Simulation summary

| compound | space group | case | theory | remark | result |
|---|---|---|---|---|---|
| SiH₂Cl₂/AlN(0001) with OH and H₂O on the top-layer Al atoms in a 3:1 ratio | - | coverage 1.00 × 10¹⁴ cm⁻², molecular state | RPBE-D3//r2SCAN+rVV10 | not checked against measurements; the slab has an unscreened polarization field; the surface is metastable, as it has a lower form; at best metastable, as a reacted form is lower in r2SCAN+rVV10; a bond of the surface opens | Ead (negative values indicate attraction to the surface) -0.27 eV |
| SiMe3(NMe2) adsorbed on α-cristobalite SiO2(101) with 4.9 Cl per nm² | - | coverage 0.61 × 10¹⁴ cm⁻², molecular state | r2SCAN+rVV10 | - | Q_Bader(adsorbate), net 0.01 e; shift in the local vacuum level above the surface upon adsorption -0.05 eV |
| reaction Ti(N(CH3)2)2Cl2* → Ti(N(CH3)2)Cl2* + N(CH3)2* on Al-terminated γ-TiAl(110) precovered with 6.6 H per nm² | - | A = 1.37 nm² | rev-vdW-DF2 | counts from the reactant's rearranged layer | r(Ti···N) of the scissile bond in the transition structure 3.47 Å; abs(ν_imag) at the TS, rigid slab 115 cm-1; q_Bader(ads) at the TS -1.81 e; change in forward activation energy on including zero-point energy -0.06 eV |
| N dangling bond + F, backed by two Si, near the interface of Si₃N₄ on polar GaN faces | - | amorphous Si₃N₄ on GaN(000-1) (N face), interface no. 2, 2.5 Å from the interface into the Si₃N₄ | HSE06 hybrid DFT | one site in one model; the site was built around H, so may be tight; a lower structure may be missing; the passivant doesn't stay bonded at the defect; the defect moves or rebonds away from this site; not checked against measurements | F binding energy (positive if bound) relative to interstitial F 4.7 Å into amorphous Si₃N₄, Fermi level at the VBM of GaN 5.40 eV; binding energy of F relative to an interstitial F 4.7 Å into the amorphous Si₃N₄, EF at the GaN midgap (positive = bound) 3.02 eV; Eb (>0 bound) vs. interstitial F at 4.7 Å in a-Si₃N₄, EF = E_CBM(GaN) -0.29 eV |
| zinc blende ZnTe | - | Va_Te-N_Te associate, charge +1, Cs symmetry, local vibrational mode: the highest of 6 found about its light atoms, mainly a stretch of Zn-N | PBEsol at r2SCAN's lattice | the structure may be metastable in r2SCAN; further local modes may be missing | harmonic vibrational frequency (64-site supercell, single k-point) 557 cm-1 |
| ordered Mg₀.₂₅Zn₀.₇₅Se | No. 215 | Gd_Zn center, alloy with ordered site occupancies | r2SCAN with HSE06 band edges | this method missed its lab check | maximum stable charge state 1 e; lower end of the stable charge-state range 0.00 e |
| amorphous In-Ga-Zn oxide (In:Ga:Zn = 3:1:2) | - | Ga atom (bonded to 4 O; to 5 O without the defect; 2.00 Å from the defect) at an O vacancy (charge +2; the missing O was bonded to 1 In, 1 Ga and 1 Zn; nearest metals Zn at 1.8 Å, Ga at 2.0 Å, In at 2.6 Å, In at 3.3 Å and In at 3.4 Å) | LAK on r2SCAN geometries | such values missed their lab check; a learned potential made the glass; the structure isn't a minimum in HSE06 | NQCC C_Q for Ga-71 19.9 MHz |
| uncovered (0001) face of ruthenium | - | surface Ru atom (bonded to 9 Ru, and to F of the adsorbate; level with the adsorbate-free surface's top heavy atom; one of 3 alike) beside intact adsorbed TiF4, surface coverage 0.99 nm⁻² | r2SCAN+rVV10 | - | shortest Ru–Ru bond length 2.60 Å; longest Ru-Ru bond distance 2.74 Å; interatomic distance of the Ru-F bond (substrate to adsorbate) 2.19 Å |
| HfSiO₄ | No. 141 | Fe_Hf center, charge -2, spin 2, about D2d symmetry, nucleus: O with 1 Si at 1.60 Å, 1 Hf at 2.15 Å and 1 Fe at 2.16 Å, 2.16 Å from the atom with the most spin, mean of 4 alike | DD-PBE0 on HSE06 geometries | - | ¹⁷O Fermi contact term -10.8 MHz; axial component of the ¹⁷O hyperfine tensor, (A∥ − A_iso)/2 -1.48 MHz; local spin population from Voronoi analysis 0.024 electrons |
| Al(iPr-amd) adsorbed on Al-terminated NiAl(100) | - | iPr-amd: N,N'-diisopropylacetamidinate | rev-vdW-DF2 | - | nearest-neighbour distance from adsorbate Al to surface Al 2.50 Å; nearest-neighbour C_ads–Al_surf distance 2.13 Å; nearest-neighbour N_ads–Al_surf distance 2.01 Å; length of the longest C-C bond within the adsorbed species 1.54 Å; internal Al-N bond length of the adsorbate 2.00 Å; d_max(C-N) within the adsorbate 1.53 Å |
| aqueous conversion of [Ti(C6H4O2)(H2O)4]⁺ (octahedral, doublet, ligand bound by 2 phenolic O) to [Ti(C6H5O2)(OH)(H2O)4]⁺ (octahedral, doublet, ligand bound by 1 phenolic O, protonated at phenolic O) | - | balanced by liquid water; ligand, in any protonation state: catecholate | r2SCAN-D4/SMD//B3LYP-D4 with no outer waters | not checked against measurements | standard Gibbs energy change at 25 °C 12.6 kJ/mol |
| o-HfO₂ | No. 29 | Y_Hf-C_O associate, charge 0, spin 1/2, on the O site with 4 Hf at a mean 2.18 Å, about C1 symmetry, nucleus: C with 1 O at 1.44 Å, 3 Hf at 2.21 to 2.38 Å and 1 Y at 2.59 Å, part of the defect and with the most spin | HSE06 hybrid DFT | the electron may be partly the host's own | ¹³C hyperfine A-tensor eigenvalue closest to zero -2.18 MHz; intermediate-magnitude principal value of the ¹³C hyperfine tensor -7.18 MHz; largest-magnitude principal value of the ¹³C hyperfine tensor 189 MHz; core-polarization contribution to the ¹³C isotropic hyperfine coupling constant -74.1 MHz |
| the reactant complex of the gas-phase protolysis MoO(OH)3Cl + H2O → MoO(OH)4 + HCl | - | singlet | ωB97X-D3(BJ) | - | Mo-Cl bond length (bond that breaks during the reaction) 2.43 Å; Mayer bond order of the Mo–Cl bond broken in the reaction 0.86; H-O bond length (bond that breaks during the reaction) 0.97 Å; Mayer bond order of the H–O bond broken in the reaction 0.96; Mo–O separation for the bond created by the reaction 2.52 Å; Mayer bond index of the Mo-O bond that the reaction creates 0.26 |
| amorphous In-Ga-Zn oxide (In:Ga:Zn = 1:3:6) | - | Zn atom (bonded to 4 O at 1.91 to 2.01 Å), defect-free, quenched sample 6 | r2SCAN meta-GGA | such values missed their lab check; a learned potential made the glass | nuclear quadrupole coupling constant C_Q of ⁶⁷Zn 13.6 MHz; electric field gradient asymmetry parameter 0.82 |
| reaction Ti(C6H6)2(g) + 2 SiCl4(g) + 7 H2(g) → TiSi2(s) + C6H6(g) + 3 C2H4(g) + 8 HCl(g) | - | - | RPBE//rev-vdW-DF2 | this method missed its lab check, putting depositions too far uphill | reaction energy (electronic) 3.76 eV; free energy change of the reaction at 200 °C, 1 bar of each gas 2.07 eV; free energy change of the reaction at 300 °C, 1 bar of each gas 1.62 eV; free energy change of the reaction at 400 °C, 1 bar of each gas 1.19 eV |
| solution equilibrium [WO₄]^2- + C₉H₇NO <=> [WO₃(C₉H₆NO)(OH)]^2- with water as the solvent | - | ligand, in any protonation state: 8-hydroxyquinolinate | r2SCAN-D4/SMD//B3LYP-D4 with no outer waters | not checked against measurements, and ωB97M-V/SMD's mean absolute error on binding constants is 9.3 log units | log K at 25 °C -1.0 |
| bare TiO₂ anatase (101) | - | reaction Sn(NMe2)4 → Sn(NMe2)3* + NMe2* (dissociative adsorption), simulation cell of area 1.16 nm² | r2SCAN+rVV10 | crowded by its periodic images; charges from the smooth valence density | q_Bader(reacting Ti) at the TS 2.31 e; q_Bader(reacting O) at the TS -1.21 e; q_Bader(reacting Sn) at the TS 2.15 e; q_Bader(reacting N) at the TS -1.22 e |
| the gas-phase protolysis NiHCl + H2 → NiH2 + HCl | - | - | collision-limit rate theory on ωB97M-V//ωB97X-D3(BJ) | this method missed its lab check on rates; no saddle was found, and the real rate may be far lower; a ground state's spin is unsure; one step's saddle wasn't found in DFT | log10 of an upper bound on the fraction of collisions that lead to reaction at 100 °C in the high-pressure limit -18.8; log10 of an upper bound on the fraction of collisions that lead to reaction at 200 °C in the high-pressure limit -14.8; log10 of an upper bound on the fraction of collisions that lead to reaction at 300 °C in the high-pressure limit -12.3; log10 of an upper bound on the fraction of collisions that lead to reaction at 400 °C in the high-pressure limit -10.5 |
| wurtzite GaN with Gd on 33.3% of the cation sites | - | (0001) film at -3% biaxial strain, one quasi-random Ga32Gd16N48 cell, uniform polarization reversal through the layered hexagonal structure | r2SCAN+rVV10 | 4f levels left out | transition-state cell volume normalized per cation site 27.63 Å³; c/a ratio at the transition state 1.772; calculated band gap Eg (at the transition state) 1.17 eV |
| pristine GaAs(110) | - | surface Ga atom (bonded to 3 As, and to F of the adsorbate; 0.3 Å below the adsorbate-free surface's top heavy atom) beside the adsorbed product of the step WF6 → WF5* + F*, surface coverage 0.74 nm⁻² | PBEsol ΔSCF on r2SCAN+rVV10 geometries | its lab check passed, but had no case like this; the product may have lower forms; less sure, as electrons probably drifted into a level that the hole pulls down | XPS chemical shift of Ga 2p3/2 from the substrate component -0.02 eV |
| luzonite-type Ga₀.₇₅Al₀.₂₅As | - | Agᵢ center, alloy with ordered site occupancies | r2SCAN with HSE06 band edges | a lower state may be missing; the guest may have taken a host atom's site; less sure for a partly filled d or f shell | (+/−) charge transition level above the VBM 1.45 eV; (+/−) charge transition level below the CBM 0.22 eV |
| gaseous SnEt3Cl | - | name: chlorotriethyltin | G0W0@ωB97X-D3(BJ)//ωB97X-D3(BJ) | not checked against measurements | ionization energy of occupied level 8, counted from the highest, degenerate levels grouped 15.9 eV; ionization energy of occupied level 9, counted from the highest, degenerate levels grouped 20.3 eV; ionization energy of occupied level 10, counted from the highest, degenerate levels grouped 23.9 eV; ionization energy of occupied level 11, counted from the highest, degenerate levels grouped 24.0 eV; ionization energy of occupied level 12, counted from the highest, degenerate levels grouped 24.1 eV |
| AlRu | No. 221 | vacancy-mediated migration of Y, Al-site substitutional–vacancy pair, vacancy also on the Al site | PBEsol on r2SCAN geometries | the same calculation in r2SCAN missed its lab check; a structure wasn't relaxed in its final electronic state; an upper bound; the vacancy wasn't relaxed in its final electronic state | activation energy of diffusion at a fixed vacancy concentration 3.00 eV |
| rhombohedral AlLaO₃ | No. 167 | Co_Al center, M_tot = 0 μ_B at q = 0, M_tot = 1 μ_B at q = -1, metastable state at q = -1 | r2SCAN meta-GGA | a lower electronic state was found; such barriers missed their lab check, and real ones can be far lower | activation barrier for capture of an electron at charge 0, Marcus model 0.03 eV; hole capture barrier Eb (classical, CCD, initial charge state q = -1) 0.68 eV; nonradiative hole capture barrier in the Marcus approximation, charge state -1 before capture 0.57 eV |
| bare Cu(111) | - | band of the skeletal bend at CH bonded to two C (mixed with the bend of CH bonded to two C and Cu; C-C stretch of CH bonded to two C; the 2nd highest in wavenumber of 5 such; one mode per cell) at the reacting site after the step aniline → NHPh* + H* (aniline dissociates at a bond to H), 0.9 nm² cell | GGA-PBEsol | not checked against measurements; the product may have lower forms | integrated IR absorption intensity per cell, polarised along the surface normal 0.2 km/mol |
| amorphous indium zinc oxide with an atomic In:Zn ratio of 5:1 | - | O atom (neighbours In at 2.05 Å (which has 5 O), In at 2.21 Å (6 O), In at 2.21 Å (5 O)), undefected host, quenched structure no. 7, broadening width 1 eV, energies corrected to reproduce the experimental peak in ZnO | r2SCAN with half a core hole | not checked against measurements; a learned potential made the glass | oxygen K-edge photoabsorption cross section at peak 1 of 3 1.18 Mb; O K-edge absorption cross section at the 2nd of 3 peaks 0.87 Mb; σ_abs at the 3rd of 3 O K-edge peaks 0.77 Mb |
| Sb-substituted Ge dangling-bond site (two Ge and one O back-bonds) near the GeO₂/Ge(001) interface | - | 0.8 angstroms inside the germanium from interface 1 | TASK | one site in one model; shallow levels aren't counted | stable charge state throughout the Ge band gap 0.00 e |
| Cl_O defect in melt-quenched amorphous InGaZnO₄ (quench rate: 270 K/ps) | - | - | HSE06 hybrid DFT | a learned potential made the glass; not checked against measurements | site-to-site spread (1σ) in the reaction energy of filling V_O from ½Cl₂ (empty q = 0, filled q = +1, EF at the CBM) 0.59 eV; site-to-site spread (1σ) in the reaction energy of filling V_O from ½Cl₂ (empty q = +2, filled q = +1, EF at the CBM) 1.12 eV |
| amorphous In-Ga oxide (In:Ga = 1:5) | - | Ga atom (neighbours O at 1.82, 1.85, 1.90 and 1.90 Å; nearest metal Ga at 3.11 Å; 2.47 Å from the defect) at interstitial H (charge +1; as a hydroxyl; nearest metals Ga at 2.3 Å, Ga at 2.5 Å, Ga at 2.6 Å, Ga at 3.0 Å and Ga at 3.2 Å) | HSE06 on r2SCAN geometries | such values missed their lab check; a learned potential made the glass | NQCC C_Q for Ga-71 -15.7 MHz; electric field gradient asymmetry parameter 0.83 |
| 3C-SiC (F-43m) with Cd on 3.12% of the C sites (1.5×10²¹ cm⁻³) | - | periodic array of neutral dopants, at the undoped r2SCAN lattice, no spin-orbit coupling | HSE06 on r2SCAN geometries | not checked against measurements | Cd contribution to the conduction band minimum 5.4 %; minority-spin CBM minus majority-spin CBM 0.033 eV |
| bare Mo(110) | - | ordered monolayer of the thiol C7H8S (R-SH → RS* + ½ H2, R = benzyl), 4.09 molecules per nm², 2 per cell | rev-vdW-DF2 | this kind of calculation missed its lab check; such changes were mostly too negative | work function shift ΔΦ on coating -1.47 eV |
| CH₃OH* dissociation to CH₂OH* and H* on Ir(211) with 1.6 preadsorbed methylcyclopentadienyl groups per nm² | - | A = 1.82 nm² | rev-vdW-DF2 | this method missed its lab check on clean surfaces' barriers | forward activation barrier from the adsorbed reactant 0.60 eV; Ea,rev (from separately adsorbed products) 1.27 eV |